First-principles data

formula, symmetry, case, method, remark, result
amorphous SiO2 with 4.1 OH per nm², -, "C atom (in C3H8ClOSi; bonded to 3 H and C) of the adsorbed product of the step O-Si(nPr)Cl2* + H2O → O-Si(nPr)Cl(OH)* + HCl (earlier: Si(nPr)Cl3 binds at O-H and loses Cl as HCl), coverage 0.69 per nm²", r2SCAN ΔSCF on r2SCAN+rVV10 geometries, "its lab check passed, but had no case like this; one small patch, and a learned potential made the glass; the surface is metastable, as it has a lower form; the product may have lower forms", "E_B(C 1s) (adsorbate-free surface E_vac = 0, calibrated to one experimental line) 290.11 eV"
zinc-blende GaAs, F-43m, "Ga on As's site, charge +1, spin 3/2, about Td symmetry, nucleus: As with 4 Ga at 2.44 to 2.47 Å, 4.03 Å from the atom with the most spin, mean of 12 alike", r2SCAN on HSE06 geometries, the ground state is unsure; the isotropic part lacks core polarization; in a test radical the isotropic part was over 25% off the all-electron value, isotropic part of the ⁷⁵As hyperfine interaction 12.9 MHz; ⁷⁵As anisotropic HFCC (A∥ − A_iso)/2 7.01 MHz
beta-molybdenum disilicide, "P6222, hexagonal", Br_Si, DFT (r2SCAN), this charge state isn't settled, "shortest Br–Mo separation, defect charge +1 2.51 angstrom; distance of the Br atom from the lattice site, charge +1 0.12 angstrom; shortest Br–Mo separation, defect charge -1 2.50 angstrom; distance of the Br atom from the lattice site, charge -1 0.17 angstrom; shortest Br–Mo separation, defect charge -3 2.61 angstrom; distance of the Br atom from the lattice site, charge -3 0.13 angstrom"
the reaction Ta(N(CH3)2)2* → Ta(N(CH3)2)* + N(CH3)2* on Al-terminated Al3Ta(110), -, -, r2SCAN+rVV10//rev-vdW-DF2, this method puts whole depositions too far uphill, reaction energy with each species adsorbed separately 0.34 eV
fragmentation of gaseous GeF2(NH2)2 into GeF2(NH2) and NH2⁻ upon electron capture, -, -, ωB97M-V//ωB97X-D3(BJ), not checked against measurements, thermochemical onset at 0 K 3.12 eV
LaPdSn, P-62m, r2SCAN structure, HSE06 + Boltzmann transport with a constant mean free path, not checked against measurements, "Δρ_⊥/ρ_0 (orbital, averaged over three axes, Bλ = 100 T·nm) 0.96 %; Δρ_⊥/ρ_0 (orbital, averaged over three axes, Bλ = 1000 T·nm) 54 %; orbital Δρ_∥/ρ_0 averaged over three axes at Bℓ = 100 T·nm 0.12 %; orbital Δρ_∥/ρ_0 averaged over three axes at Bℓ = 1000 T·nm 2.4 %"
noncentrosymmetric orthorhombic Pca2₁ polymorph of Hf0.5Zr0.5O2, -, "(111) film at 0% biaxial strain, one quasi-random Hf16Zr16O64 cell, uniform polarization reversal with the polar and spacer layers swapping roles", HSE06 on r2SCAN+rVV10 geometries, "not checked against measurements; may be too low, as this method's own top may lie elsewhere; another path to the same state is lower", switching barrier E_b 60.6 meV per formula unit
"amorphous Si2N2O slab bearing NH2 (1.7 nm⁻²), OH (3.4 nm⁻²) and NH (3.4 nm⁻²)", -, "reaction BuSH → SBu* + H* (by S-H scission, opening one of the surface's Si-N bonds; BuSH = butanethiol), 1.18 nm² cell, gas at 10 Pa", transition-state theory on rev-vdW-DF2//r2SCAN+rVV10, "this method missed its lab check on sticking probabilities; its edge-sharing tetrahedra may be unusually reactive; one patch of a glass that a learned potential made; the product can fall back, so it assumes a further step that takes 1 s; the slab has a lower form; with estimated vibrations", "common logarithm of the net per-site reaction rate in s⁻¹ at 150 °C, competition from other reactions ignored -11.7; common logarithm of the net per-site reaction rate in s⁻¹ at 250 °C, competition from other reactions ignored -9.7; common logarithm of the net per-site reaction rate in s⁻¹ at 350 °C, competition from other reactions ignored -9.2; common logarithm of the net per-site reaction rate in s⁻¹ at 450 °C, competition from other reactions ignored -9.9"